{"compound": "B2 PdCu", "space_group": "Pm-3m, cubic", "system": "(110) surface plane", "method": "PET-MAD, on structures that it relaxed and DFT didn't", "remark": "on (110), with the saddle 0.17 eV below the gas", "barrier to splitting gaseous H2 by a learned potential, which relaxed the structures [eV]": 0.00}